Computed values

The reaction HfCl4 → HfCl3* + Cl* at a full inhibitor layer of aniline (bound by aniline → C6H6N* + ½ H2; 3.3 per nm²), less one molecule per cell, on bare Ru(10-10) (0.92 nm² cell) was studied in r2SCAN+rVV10 (remark: not checked against measurements; r2SCAN+rVV10's magnetism here may be an artefact), where its apparent activation energy relative to the separated reactants equals -1.27 eV, its reaction barrier from the adsorbed state equals 0.45 eV, its ΔE‡ shift of the TS level by the inhibitor (inhibited − uninhibited, best site on each) equals 2.81 eV and its ΔE$_r$ for forming the adsorbed products from the non-interacting reactants equals -2.15 eV.
Within r2SCAN+rVV10, the reaction [C6H6N]* + GaCl3 → Cl* + [C6H6N]GaCl2 at a full inhibitor layer of aniline (bound by aniline + OH* → C6H6N* + H2O; 4.2 per nm²) on amorphous HfO$_2$ with 6.7 OH/nm² (1.19 nm² surface unit cell) (remark: not checked against measurements; from a constrained structure, not a true saddle; one patch of a glass that a learned potential made; the top may be a constrained point on the way into the layer) is found to have an apparent activation energy relative to the separated reactants of -0.15 eV.
The reaction [C4H9S]* + Hf(MeCp)2Me2 → Me* + [C4H9S]Hf(MeCp)2Me (Hf(MeCp)2Me2 = dimethylbis(methylcyclopentadienyl)hafnium) at a full inhibitor layer of butanethiol (bound by BuSH → C4H9S* + ½ H2; 6.1 per nm²), less one molecule per cell, on bare W(110) surface (1.48 nm² surface unit cell) was studied in r2SCAN+rVV10 (remark: not checked against measurements; from a constrained structure, not a true saddle; the reference layer relaxed to a lower form), where its apparent activation energy relative to the separated reactants equals 5.04 eV and its reaction barrier from the adsorbed state equals 5.69 eV.
Within ωB97M-V//r2SCAN+rVV10, the reaction Ru(tmm)(CO)3 → Ru(tmm)(CO)2* + CO (Ru(tmm)(CO)3 = tricarbonyl(trimethylenemethane)ruthenium) at a full inhibitor layer of 1,3-diisopropylimidazol-2-ylidene (bound by IiPr + H* → C9H17N2*; 0.7 per nm²) on methylated amorphous SiO2 (a model of SiOCH), with 2.8 Si-CH3 and 1.4 OH per nm² (1.45 nm² cell) (remark: not checked against measurements; from a constrained structure, not a true saddle; one patch of a glass that a learned potential made; the slab may have a lower form) is found to have an apparent activation energy relative to the separated reactants of 2.00 eV, a reaction barrier from the adsorbed state of 2.60 eV and a ΔE‡ shift of the TS level by the inhibitor (inhibited − uninhibited, best site on each) of 0.88 eV.
Within rev-vdW-DF2//r2SCAN+rVV10, the reaction O-H* + MoO2Cl2 → O-MoO2Cl* + HCl at a full inhibitor layer of (dimethylamino)dimethyl(octyl)silane (bound by SiMe2(nOct)(NMe2) + H* → SiC10H23* + C2H7N; 2.7 per nm²) on amorphous Al$_2$O$_3$ with 7.2 OH/nm² (1.11 nm² surface unit cell) (remark: not checked against measurements; an unconfirmed saddle; one patch of a glass that a learned potential made; the slab has a lower form) is found to have an apparent activation energy relative to the separated reactants of 0.95 eV and a reaction barrier from the adsorbed state of 1.53 eV.
Within rev-vdW-DF2//r2SCAN+rVV10, the reaction Ru(tmm)(CO)3 → Ru(tmm)(CO)2* + CO* (Ru(tmm)(CO)3 = tricarbonyl(trimethylenemethane)ruthenium) at a full inhibitor layer of p-toluidine (bound by toluidine → C7H8N* + ½ H2; 5.6 per nm²) on pristine TiN(100) (1.78 nm² surface unit cell) (remark: not checked against measurements; a surface atom is drawn up, over an unknown barrier; from a constrained structure, not a true saddle; its electronic state is in doubt) is found to have an apparent activation energy relative to the separated reactants of 6.46 eV, a reaction barrier from the adsorbed state of 6.76 eV and a ΔE‡ shift of the TS level by the inhibitor (inhibited − uninhibited, best site on each) of 6.76 eV.
The reaction Ru(PhEt)(Et-chd) → Ru(Et-chd)* + PhEt* (Ru(PhEt)(Et-chd) = (1-ethyl-1,4-cyclohexadiene)(ethylbenzene)ruthenium) at a full inhibitor layer of butanethiol (bound by BuSH → C4H9S* + ½ H2; 6.1 per nm²) on bare Cu(111) (1.48 nm² cell) was studied in optB88-vdW//r2SCAN+rVV10 (remark: not checked against measurements; a surface atom is drawn up, over an unknown barrier; its electronic state is in doubt; the top may be a constrained point on the way into the layer), where its apparent activation energy relative to the separated reactants equals 2.72 eV and its ΔE‡ shift of the TS level by the inhibitor (inhibited − uninhibited, best site on each) equals 3.04 eV.
Within rev-vdW-DF2//r2SCAN+rVV10, the reaction HfCp2Me2 → HfC6H8* + C5H5* + CH3* (in which further bonds part too; HfCp2Me2 = bis(cyclopentadienyl)dimethylhafnium) on bare Mo(110) surface (1.12 nm² surface unit cell) (remark: r2SCAN+rVV10 missed its lab check on barriers; a higher saddle may lie on the way; other bonds change too; the saddle covers only part of the step) is found to have an apparent activation energy relative to the separated reactants of -1.72 eV and a maximum barrier from a local minimum on the reaction path of 0.31 eV.
The reaction Mo(NtBu)2(NMe2)2 → C12H29MoN4* + H* (by C-H scission; Mo(NtBu)2(NMe2)2 = bis(tert-butylimido)bis(dimethylamido)molybdenum) on disordered RuO2 layer on Ru(0001), with 3.8 OH per nm² (a model of ruthenium's native oxide) (1.57 nm² cell) was studied in optB88-vdW//r2SCAN+rVV10 (remark: r2SCAN+rVV10 missed its lab check on barriers; its electronic state is in doubt; one patch of a glass that a learned potential made), where its apparent activation energy relative to the separated reactants equals -2.04 eV.
Within rev-vdW-DF2//r2SCAN+rVV10, the reaction [C4H9O3P]H* + Hf(NMe2)4 → [C4H9O3P]Hf(NMe2)3* + HNMe2 (Hf(NMe2)4 = tetrakis(dimethylamido)hafnium) at a full inhibitor layer of butylphosphonic acid (bound by BuPO3H2 + OH* → PC4H10O3* + H2O; 1.4 per nm²) on amorphous WO$_3$ with 4.1 OH/nm² (model of the native oxide on W) (1.46 nm² surface unit cell) (remark: not checked against measurements; from a constrained structure, not a true saddle; may be too low, as electrons probably enter the slab's coarsely sampled conduction band; one patch of a glass that a learned potential made; the true top may be higher) is found to have an apparent activation energy relative to the separated reactants of -1.30 eV.